DFT results

Compound; Symmetry; Case; Method; Result
Hg₂KF₅; I4/mcm; element: F; PET-MAD, harmonic, on a structure that the potential relaxed and DFT didn't; "lowest optical phonon at Γ (negative if imaginary) by a learned potential 21 cm⁻¹; highest phonon at Γ without the LO shift by a learned potential 364 cm⁻¹; lowest phonon among the waves that double the cell (negative if imaginary) by a learned potential 23 cm⁻¹; top of the phonon spectrum by a learned potential 386 cm⁻¹"
Be₃Hg₂Se₃; Pmm2; -; r2SCAN+rVV10, with independent particles; "film's extinction coefficient k at 193 nm 1.58; film's refractive index n at 193 nm 2.98; thickness for an optical density of 3 at 193 nm 64 nm"
bismuth oxyselenide (Bi₂O₂Se); I4/mmm; -; r2SCAN meta-GGA; net magnetic moment 0.0 μB/atom
(111)-oriented Pt₃NiHf₄ surface; Pmm2; without spin polarization; r2SCAN meta-GGA; surface energy 1.7 J/m2
CdAg₂GeTe₃Se; Cm; -; r2SCAN+rVV10; formation energy -0.2 eV/atom
Ga₁₂Sc₇La₁₂SbO₄₈; R3̄; -; TASK; theoretical excess of the least direct gap over the band gap in TASK 0.05 eV
rock-salt yttrium monosulfide; Fm3̄m; -; r2SCAN meta-GGA; formation energy -2.3 eV/atom
antiperovskite HgMn₃N; -; -; r2SCAN meta-GGA; net magnetic moment 0.7 μB/atom
LiPa2Ru4Sn; P4/mmm; -; r2SCAN meta-GGA; formation energy -0.4 eV/atom
Ti₂Zr₂LaBa₃N₈; Cm; -; r2SCAN+rVV10, from the optical spectrum; plasma energy of the free electrons 2.21 eV
lutetium pyrosilicate (Lu₂Si₂O₇); P3̄1m; -; r2SCAN0; "electronic permittivity 2.61; lowest optical vibration at Γ 33 cm⁻¹; highest vibration at Γ, with the longitudinal shift 1291 cm⁻¹"
Al₃Ga₂P₃Se₃; Pmc2₁; -; r2SCANh; net magnetic moment 0.0 μB/atom
LaO₃; Pmmn; -; r2SCAN+rVV10; theoretical band gap 0.0 eV
TiCuTlS₃; Cmcm; -; r2SCAN meta-GGA; net magnetic moment 0.0 μB/atom
Zn₃SiP₂Se₂; P4̄m2; -; HSE06 hybrid DFT; "theoretical least direct gap 1.45 eV; theoretical band gap with spin-orbit coupling 1.37 eV"
Mg₆B₂N; P3̄m1; -; r2SCAN meta-GGA; formation energy -0.3 eV/atom